{"formula": "Rh self-diffusion along the coincidence interface of Rh(111) with O-terminated α-quartz SiO2(0001)", "case": "lattices matched 13:4 by surface cells, in-plane rotation 13.9°, SiO2 lattice strained to fit by -1.5% and -1.5%", "xc": "r²SCAN", "remark": "this method missed its lab check; an idealized interface", "activation energy for Rh vacancy migration along [-101] [eV]": 1.78, "activation energy for Rh vacancy migration along [1-21] [eV]": 1.78}
{"formula": "Rh self-diffusion along the coincidence interface of Rh(111) with N-terminated wurtzite AlN(000-1)", "case": "lattices matched 4:3 by surface cells, in-plane rotation 30°, AlN lattice strained to fit by -0.1% and -0.1%", "xc": "RPBE", "remark": "the same calculation in r2SCAN missed its lab check; an idealized interface; may depend on the cell's width", "activation energy for Rh vacancy migration along [-101] [eV]": 1.49, "activation energy for Rh vacancy migration along [1-21] [eV]": 1.49, "E_m of the Rh self-interstitial along [-101] [eV]": 0.11, "E_m of the Rh self-interstitial along [1-21] [eV]": 0.11}